{"compound": "CGeSi6", "space_group": "R3, No. 146", "method": "DFT (PBEsol)", "remark": "doubtful: it includes the strain energy of another functional's geometry", "mixing energy relative to GeSi3 and CSi3 in the R-3 structure [meV/atom]": 135.9}